Q: What does r²SCAN give for orthorhombic La3Pt4Ga4 (001) (space group Immm) (top layer half a plane of LaPt2, then La)?
A: The work function is 3.61 eV.

Q: What does DD-RSH-CAM give for palladium on the zinc site in orthorhombic Sr2ZnPdO5 (space group Cmc2_1) (remark: further charges may be stable)?
A: The (+1/+2) CTL above the VBM is 0.33 eV, the (+1/+2) CTL below the CBM is 2.61 eV, the (0/+1) CTL above the VBM is 2.45 eV and the (0/+1) CTL below the CBM is 0.49 eV.

Q: What does HSE give for fluorine on the oxygen site in cubic double perovskite Sr2AlNbO6 (remark: further charges may be stable)?
A: The (0/+1) CTL above the VBM is 3.96 eV and the (0/+1) CTL below the CBM is 0.56 eV.

Q: What does DD-RSH-CAM give for indium on the bismuth site in monoclinic Bi3In5S12 (space group C2/m) (4i position, fractional coordinates 0.45, 0, 0.29) (remark: further charges may be stable)?
A: The (−2/0) CTL above the VBM is 1.80 eV and the (−2/0) CTL below the CBM is 0.44 eV.

Q: What does r2SCAN+rVV10 give for rhombohedral GdBiTe3 (space group R3m)?
A: The bulk interlayer spacing is 10.46 Å and the shortest interlayer contact distance d_min is 3.95 Å.

Task: estimate the r²SCAN result for the (110) surface of TaNb4 (space group I4/m) (ending in Nb over Nb and Ta).
Answer: isotropic part of the surface stress tensor (positive for tension) 2.7 N/m

Q: What does r²SCAN give for a neutral Ir vacancy in YIr4B4 (space group P42/n) (Ir-rich)?
A: The E_form is 2.38 eV.

Task: estimate the r²SCAN result for ThCr2Si2-type SrPd2Sb2 (001) (space group I4/mmm) (top layer half a plane of Sr, then Sb).
Answer: isotropic part of the surface stress tensor (positive for tension) 0.8 N/m

Task: estimate the PBE0 result for a pair made of zinc on the indium site and magnesium on the indium site in bixbyite In2O3 (remark: the host may rearrange around Mg_In–Zn_In(+1); the host may rearrange around Zn_In(+1)).
Answer: complex binding energy (Mg_In⁰ + Zn_In⁺¹ -> (Mg_In-Zn_In)⁺¹, > 0 is attractive) 1.51 eV

Q: What does r2SCAN+rVV10 give for the (101) surface of Eu4As2O (space group I4/mmm) (ending in half a plane of EuO over Eu)?
A: The magnetization integrated within the sphere around each topmost Eu atom is 6.69 μB.

Q: What does r²SCAN give for tetragonal PdAgAu2 (111) (space group P4/mmm) (top layer PdAgAu2, then PdAgAu2)?
A: The work function is 4.94 eV.

Task: estimate the r²SCAN result for tetragonal NbGa3 (001) (space group I4/mmm) (top layer NbGa, then 2 Ga and, on the other side, top layer 2 Ga, then NbGa).
Answer: mean specific surface energy 1.49 J/m² and mean direction-averaged surface stress (tensile positive) 3.2 N/m